formula; space group; theory; plasma frequency ωp [eV]; square root of the mean-square Fermi velocity [×10⁵ m/s]; figure of merit ρ0λ [×10⁻¹⁶ Ω m²]; minimum plasma energy ħω_p [eV]; largest principal plasma frequency [eV]; best-axis ρλ [×10⁻¹⁶ Ω m²]
ytterbium; #194; r2SCAN meta-GGA; 2.38; 2.62; 24.8; 2.33; 2.47; 20.5
AlHf2Mn3; #194; r2SCAN meta-GGA; 2.02; 2.11; 26.8; 2.00; 2.07; 24.1
Ru5Sc6Zn; #71; r2SCAN meta-GGA; 4.70; 5.31; 12.7; 4.67; 4.73; 12.2
RhRuY2; #123; r2SCAN meta-GGA; 5.85; 7.80; 11.6; 5.72; 5.92; 11.3
BiCoO6Rh; #149; r2SCAN+U; 2.08; 2.27; 30.3; 1.57; 2.85; 16.2
La2Sn; #139; r2SCAN meta-GGA; 2.00; 3.35; 45.0; 1.78; 2.10; 42.2
FeGe2IrY; #119; r2SCAN meta-GGA; 2.32; 2.45; 25.8; 2.13; 2.67; 23.5
BaMn2O7Tb2; #12; r2SCAN+U; 2.09; 4.94; 58.8; 0.14; 2.67; 38.1